With DFT-PBEsol, we obtain for InMnO3 (space group P63/mmc) (remark: not the ground state) a unit cell dimension a of 3.360 Å and a lattice parameter c of 11.75 Å. With DFT-PBEsol, we obtain for Al2CuNi (space group P4/mmm) a unit cell dimension a of 2.891 Å, a lattice parameter c of 5.875 Å, a density of 5.960 g cm⁻³, an average nearest-neighbour interatomic distance of 2.498 Å and a minimum distance between any two atoms of 2.479 Å. Calculations on hcp Cd (space group P63/mmc) with DFT-PBEsol yield a unit cell dimension a of 2.939 Å, a lattice parameter c of 5.660 Å, a density of 8.816 g cm⁻³, an average nearest-neighbour interatomic distance of 2.939 Å and a minimum distance between any two atoms of 2.939 Å. In experiments on it, a = 2.98, c = 5.62 Å (hexagonal) and the density is 8.6 g/cm³ (hcp, 298 K). With DFT-PBEsol, we obtain for MoO6W (space group P4mm) (at a (001) biaxial strain of +1.5%) a unit cell dimension a of 5.384 Å and a lattice parameter c of 3.918 Å. With DFT-PBEsol, we obtain for BrCs2I (space group I4/mmm) (at a (001) biaxial strain of -0.8%) a unit cell dimension a of 6.165 Å and a lattice parameter c of 8.830 Å. Calculations on MoSi8Ti3 (space group C222) with DFT-PBEsol yield a unit cell dimension a of 4.721 Å, a unit cell dimension b of 8.158 Å and a lattice parameter c of 8.488 Å. Calculations on the Si_Mg defect in hcp Mg (space group P63/mmc) (2.78% Si substitution) with DFT-PBEsol yield a unit cell dimension a of 3.166 Å, a lattice parameter c of 5.097 Å, an average distance from the dopant site to its 12 nearest neighbors of 3.099 Å and a ΔV_atom/V_atom of -1.614 %. Calculations on CoRuSi2 (space group P21) with DFT-PBEsol yield a unit cell dimension a of 4.569 Å, a unit cell dimension b of 4.571 Å, a lattice parameter c of 4.576 Å, a density of 7.513 g cm⁻³, an average nearest-neighbour interatomic distance of 2.330 Å and an angle between the a and c axes of the conventional cell of 90.20 degrees. With DFT-PBEsol, we obtain for the P_S defect in a sheet of S2Sn (1/24 substitution) a unit cell dimension a of 3.662 Å, a separation of the outermost nuclei along the surface normal of 2.953 Å, an average distance from the dopant site to its 3 nearest neighbors of 2.563 Å and a relative variation of the area per atom of 0.968 %. Calculations on delta-Al3Ni2 with DFT-PBE yield a unit cell dimension a of 4.036 Å, a lattice parameter c of 4.919 Å, a density of 4.745 g cm⁻³, an average nearest-neighbour interatomic distance of 2.446 Å and a minimum distance between any two atoms of 2.440 Å. In the lab, Al3Ni2 (P-3m1) shows a = 4.036, c = 4.9 Å (Al3Ni2 type) and a density of 4.76 g/cm³ (hexagonal). Calculations on the Sn_P defect in PPbS4Tl (space group Pnma) (1/4 substitution) with DFT-PBEsol yield a unit cell dimension a of 12.71 Å, a unit cell dimension b of 6.315 Å, a lattice parameter c of 8.672 Å, an average distance from the dopant site to its 4 nearest neighbors of 2.395 Å and a ΔV_atom/V_atom of 1.441 %. Calculations on the C_P defect in Al2As3Ga2P (space group P-4m2) (1/4 substitution) with DFT-r2SCAN yield a unit cell dimension a of 3.921 Å, a lattice parameter c of 11.16 Å, an average distance from the dopant site to its 4 nearest neighbors of 2.015 Å and a ΔV_atom/V_atom of -3.412 %.